Calculated properties

* ordered TiNbSe0.5S0.5 [Imma], shear strain of +3.38% between the [010] and [001] directions: BEEF-vdW computed band gap 0.00 eV